DFT results

## WSSe (P-3m1), +4.5% shear strain between [1-100] and [11-20]
PBE+D3(BJ) results
energy relative to the unstrained cell: 10.70 meV/atom
shear stress: 4.082 GPa

## La₂VCrO₆ (P4/mmm)
PBE results
density: 6.636 g/cm³
mean distance to the nearest neighbour: 2.107 Å
lattice constant a: 3.893 Å
lattice constant c: 7.869 Å
mean distance from the La site to its 12 nearest neighbours: 2.763 Å

## In₃PAs₂ (Imm2)
PBEsol results
formation energy: -0.2 eV/atom

## MgZrF₆ (Fm3̄m)
RPBE results
computed band gap: 6.6 eV